Computed values

With r²SCAN, we obtain for ScNiB₄ (Pbam, orthorhombic) a Sc-site Vzz of 0.48 ×10²¹ V/m², an asymmetry parameter of the electric field gradient at Sc of 0.70, a magnitude of the Sc quadrupole coupling constant of 2.54 MHz, a highest nuclear quadrupole resonance frequency of scandium of 0.516 MHz, a Ni-site Vzz of 3.66 ×10²¹ V/m² and an asymmetry parameter of the electric field gradient at Ni of 0.31.
Calculations on LaPd6B (R-3m) with r²SCAN yield a La-site Vzz of 10.5 ×10²¹ V/m², an asymmetry parameter of the electric field gradient at La of 0.00, a magnitude of the La quadrupole coupling constant of 52.1 MHz, a highest nuclear quadrupole resonance frequency of lanthanum of 11.2 MHz, a Pd-site Vzz of 6.26 ×10²¹ V/m² and an asymmetry parameter of the electric field gradient at Pd of 0.65.
Calculations on Rb₄BeO₃ (P1̄, triclinic) with r²SCAN yield a Be-site Vzz of 1.24 ×10²¹ V/m², an asymmetry parameter of the electric field gradient at Be of 0.04, a magnitude of the Be quadrupole coupling constant of 1.59 MHz and a highest nuclear quadrupole resonance frequency of beryllium of 0.796 MHz.
With r²SCAN+rVV10, we obtain for Y6Ge2SbSe3 (C2/m) a Ge-site Vzz of 0.88 ×10²¹ V/m², an asymmetry parameter of the electric field gradient at Ge of 0.19, a magnitude of the Ge quadrupole coupling constant of 4.18 MHz, a highest nuclear quadrupole resonance frequency of germanium of 0.695 MHz, a Sb-site Vzz of 2.09 ×10²¹ V/m² and an asymmetry parameter of the electric field gradient at Sb of 0.31.
With r²SCAN, we obtain for LaYRh4Si4 (P4/mmm) a Rh-site Vzz of -2.46 ×10²¹ V/m² and an asymmetry parameter of the electric field gradient at Rh of 0.02.
With r²SCAN, we obtain for Ti6Pt5Cu (C2/m) a Cu-site Vzz of 0.50 ×10²¹ V/m², an asymmetry parameter of the electric field gradient at Cu of 0.45, a magnitude of the Cu quadrupole coupling constant of 2.65 MHz and a highest nuclear quadrupole resonance frequency of copper of 1.37 MHz.
Calculations on Sr₂Al₃ (Fdd2, orthorhombic) with r²SCAN yield a Sr-site Vzz of 3.38 ×10²¹ V/m², an asymmetry parameter of the electric field gradient at Sr of 0.52, a magnitude of the Sr quadrupole coupling constant of 24.9 MHz and a highest nuclear quadrupole resonance frequency of strontium of 4.06 MHz.
With r²SCAN, we obtain for Sc₂Mn₂GeSiC (Cm, monoclinic) a C-site Vzz of -2.21 ×10²¹ V/m² and an asymmetry parameter of the electric field gradient at C of 0.15.
With r²SCAN+U, we obtain for Ba₂LuUO₆ (Fm3̄m, cubic) a Ba-site Vzz of 0.00 ×10²¹ V/m², a Lu-site Vzz of 0.00 ×10²¹ V/m², a U-site Vzz of 0.00 ×10²¹ V/m², an O-site Vzz of -1.33 ×10²¹ V/m², an asymmetry parameter of the electric field gradient at O of 0.00 and a magnitude of the O quadrupole coupling constant of 0.824 MHz.
Calculations on BaTi(PO₄)₂ (P3̄m1, trigonal) with r²SCAN yield a Ba-site Vzz of -0.81 ×10²¹ V/m², an asymmetry parameter of the electric field gradient at Ba of 0.00, a magnitude of the Ba quadrupole coupling constant of 4.61 MHz, a highest nuclear quadrupole resonance frequency of barium of 2.30 MHz, a Ti-site Vzz of -0.21 ×10²¹ V/m² and an asymmetry parameter of the electric field gradient at Ti of 0.00.
With r²SCAN, we obtain for Ba₂AgZn₃In₄ (P4̄m2, tetragonal) a Ba-site Vzz of 2.77 ×10²¹ V/m², an asymmetry parameter of the electric field gradient at Ba of 0.29, a magnitude of the Ba quadrupole coupling constant of 15.8 MHz, a highest nuclear quadrupole resonance frequency of barium of 8.02 MHz, an Ag-site Vzz of 0.97 ×10²¹ V/m² and an asymmetry parameter of the electric field gradient at Ag of 0.00.
Calculations on Rb2IrF6 (P-3m1) with r²SCAN yield a Rb-site Vzz of 0.36 ×10²¹ V/m², an asymmetry parameter of the electric field gradient at Rb of 0.00, a magnitude of the Rb quadrupole coupling constant of 1.15 MHz, a highest nuclear quadrupole resonance frequency of rubidium of 0.575 MHz, a F-site Vzz of 16.6 ×10²¹ V/m² and an asymmetry parameter of the electric field gradient at F of 0.20.
With r²SCAN+rVV10, we obtain for Rb₃Dy₂YS₆ (C2/m, monoclinic) an Y-site Vzz of 2.17 ×10²¹ V/m² and an asymmetry parameter of the electric field gradient at Y of 0.01.
Calculations on LaPdCuAl (R3m, rhombohedral) with r²SCAN yield an Al-site Vzz of 3.30 ×10²¹ V/m², an asymmetry parameter of the electric field gradient at Al of 0.00, a magnitude of the Al quadrupole coupling constant of 11.7 MHz and a highest nuclear quadrupole resonance frequency of aluminum of 3.50 MHz.
With r²SCAN+rVV10, we obtain for NaYSe₂ (R3̄m, rhombohedral) a Se-site Vzz of -0.052 ×10²¹ V/m² and an asymmetry parameter of the electric field gradient at Se of 0.00.
With r²SCAN+U, we obtain for MnCrTi(PO4)3 (R3c) a P-site Vzz of -1.74 ×10²¹ V/m² and an asymmetry parameter of the electric field gradient at P of 0.97.
With r²SCAN+rVV10, we obtain for C3H6N4O (P21/c) an O-site Vzz of -16.0 ×10²¹ V/m², an asymmetry parameter of the electric field gradient at O of 0.99, a magnitude of the O quadrupole coupling constant of 9.88 MHz and a highest nuclear quadrupole resonance frequency of oxygen of 2.62 MHz.
Calculations on CaLaPd₅Sn₂ (P4/mmm, tetragonal) with r²SCAN yield a Ca-site Vzz of -0.91 ×10²¹ V/m², an asymmetry parameter of the electric field gradient at Ca of 0.00, a magnitude of the Ca quadrupole coupling constant of 0.899 MHz, a highest nuclear quadrupole resonance frequency of calcium of 0.193 MHz, a La-site Vzz of 2.95 ×10²¹ V/m² and an asymmetry parameter of the electric field gradient at La of 0.00.
With r²SCAN, we obtain for RbB₃O₅ (P2₁2₁2₁, orthorhombic) a Rb-site Vzz of 5.08 ×10²¹ V/m², an asymmetry parameter of the electric field gradient at Rb of 0.49, a magnitude of the Rb quadrupole coupling constant of 16.4 MHz and a highest nuclear quadrupole resonance frequency of rubidium of 8.51 MHz.
With r²SCAN, we obtain for GdBiCu₂O₂Se₂ (P4mm, tetragonal) an O-site Vzz of -4.27 ×10²¹ V/m², an asymmetry parameter of the electric field gradient at O of 0.82, a magnitude of the O quadrupole coupling constant of 2.65 MHz and a highest nuclear quadrupole resonance frequency of oxygen of 0.721 MHz.
Calculations on Zr₂N₂Se (P3̄m1, trigonal) with r²SCAN yield a Zr-site Vzz of 3.28 ×10²¹ V/m², an asymmetry parameter of the electric field gradient at Zr of 0.00, a magnitude of the Zr quadrupole coupling constant of 14.0 MHz, a highest nuclear quadrupole resonance frequency of zirconium of 4.19 MHz, a N-site Vzz of -0.78 ×10²¹ V/m² and an asymmetry parameter of the electric field gradient at N of 0.00.
Calculations on Y₃Mg₃Pd₂Au (P6̄2m, hexagonal) with r²SCAN yield a Pd-site Vzz of 6.57 ×10²¹ V/m², an asymmetry parameter of the electric field gradient at Pd of 0.00, a magnitude of the Pd quadrupole coupling constant of 105 MHz and a highest nuclear quadrupole resonance frequency of palladium of 31.5 MHz.
With r²SCAN+U, we obtain for Li2CrV(P2O7)2 (P1) a Cr-site Vzz of 1.39 ×10²¹ V/m², an asymmetry parameter of the electric field gradient at Cr of 0.49, a magnitude of the Cr quadrupole coupling constant of 5.03 MHz, a highest nuclear quadrupole resonance frequency of chromium of 2.61 MHz, a V-site Vzz of -8.00 ×10²¹ V/m² and an asymmetry parameter of the electric field gradient at V of 0.21.
With r²SCAN, we obtain for NiRuAl₂ (P4/mmm, tetragonal) a Ni-site Vzz of 0.99 ×10²¹ V/m², an asymmetry parameter of the electric field gradient at Ni of 0.00, a magnitude of the Ni quadrupole coupling constant of 3.87 MHz, a highest nuclear quadrupole resonance frequency of nickel of 1.94 MHz, a Ru-site Vzz of -0.74 ×10²¹ V/m² and an asymmetry parameter of the electric field gradient at Ru of 0.00.